Simulation summary

formula	space group	system	theory	remark	result
baddeleyite-type HfO2	-	substitutional Mg impurity at the Hf site complexed with an O-site vacancy (Mg(Hf)–V(O)), O site with Hf coordination number 4 and average bond distance 2.20 Å, supercell moment 1 μB for charge -1, 0 μB for charge -2, metastable atomic arrangement for charge -1	r2SCAN + one-dimensional multiphonon theory with HSE06 coupling	depends on where the coupling is taken; such values missed their lab check badly, and real capture can be far faster	electron capture cross-section σn at room temperature via direct multiphonon emission, defect charge q = -1 before capture 1e-17 cm²
monoclinic Ga2O3	-	H at an interstitial site complexed with interstitial O (H(i)–O(i)), overall spin moment 1 μB when the defect charge is 0, 0 μB when it is -1, metastable arrangement when it is -1	HISS + one-dimensional multiphonon theory with HSE06 coupling	one charge is never the lowest (negative U); depends on where the coupling is taken; such values missed their lab check badly, and real capture can be far faster	electron capture cross-section σn at room temperature via direct multiphonon emission, defect charge q = 0 before capture 3.9e-16 cm²
InGaZnO4	P2/m	Al on Zn's site next to a vacancy of In, with its cations ordered, on the In site with 6 O neighbours at a mean 2.19 Å, net spin 1 μB at charge -1 and 0 μB at charge -2	r2SCAN + one-dimensional multiphonon theory with HSE06 coupling	such values missed their lab check badly, and real capture can be far faster	electron capture cross-section σn at room temperature via direct multiphonon emission, defect charge q = -1 before capture 4.7e-19 cm²
diamond cubic Si	Fd-3m	Pt on Si's site next to interstitial O, net spin 0 μB at charge 0 and 1 μB at charge -1	HSE06 + one-dimensional multiphonon theory	such values missed their lab check badly, and real capture can be far faster	electron capture cross-section σn at room temperature via direct multiphonon emission, defect charge q = 0 before capture 6.8e-16 cm²; electron capture cross-section σn at 150 K via direct multiphonon emission, defect charge q = 0 before capture 7e-16 cm²; electron capture cross-section σn at 450 K via direct multiphonon emission, defect charge q = 0 before capture 6e-16 cm²; nonradiative electron capture coefficient at room temperature, direct multiphonon emission, for a center initially in charge state 0 1.4e-08 cm³/s; Ea of the electron capture cross section around 300 K, defect initially in charge state 0 0.00 eV
rutile TiO2	-	substitutional Re impurity at the Ti site (Re(Ti)), total magnetization (μB): 0 for q = +3, 1 for q = +2	HISS + one-dimensional multiphonon theory with HSE06 coupling	depends on the cell's size; from an extrapolated curve; other routes probably dominate; such values missed their lab check badly, and real capture can be far faster	electron capture cross-section σn at room temperature via direct multiphonon emission, defect charge q = +3 before capture 5e-18 cm²
monoclinic ZrO2	-	substitutional Ni impurity at the Zr site (Ni(Zr)), total magnetization (μB): 2 for q = 0, 1 for q = -1	HISS + one-dimensional multiphonon theory with HSE06 coupling	the same atoms are lower as another defect; a lower electronic state was found; the host also self-traps holes; from an extrapolated curve; near or past the s-wave limit, so it only shows fast capture; such values missed their lab check badly, and real capture can be far faster	direct non-radiative multiphonon capture cross-section for holes at room temperature, defect initially in charge state -1 3.4e-13 cm²
wurtzite GaN	P63mc	Ge on Ga's site next to interstitial N, net spin 1 μB at charge +1 and 0 μB at charge 0	HSE06 + one-dimensional multiphonon theory	the carrier changes its orbital on the way; from an extrapolated curve; such values missed their lab check badly, and real capture can be far faster	direct non-radiative multiphonon capture cross-section for holes at room temperature, defect initially in charge state 0 2.7e-18 cm²; direct non-radiative multiphonon capture cross-section for holes at 150 K, defect initially in charge state 0 8.5e-19 cm²; direct non-radiative multiphonon capture cross-section for holes at 450 K, defect initially in charge state 0 8e-18 cm²; hole capture coefficient Cp at room temperature by direct multiphonon capture, initial charge state 0 2.7e-11 cm³/s; Ea(σp) near 300 K, q = 0 before capture 0.06 eV